DFT results

rMS-RPBEl gives Hf$_{2}$PtSe$_{6}$ [R$\bar{3}$, rhombohedral] a harmonic mean of the directional hole effective masses of 0.348 m_e.